BaSr5TiO8 (space group P4/mmm), middle pair / hybrid DFT (HSE06) / closest separation of the Ba atom pair 5.054 Å